1. non-crystalline In–Ga–Zn oxide with [In]:[Ga]:[Zn] = 1:4:1, Ga atom (bonded to 4 O; 3.48 Å from the defect) at an O vacancy (charge 0; the missing O was bonded to 1 In and 2 Ga; nearest metals Ga at 1.8 Å, In at 1.8 Å, Ga at 2.6 Å, Ga at 3.3 Å and Ga at 3.3 Å): LAK on r2SCAN geometries (remark: such values missed their lab check; a learned potential made the glass) quadrupole coupling C_Q of ⁷¹Ga 13.9 MHz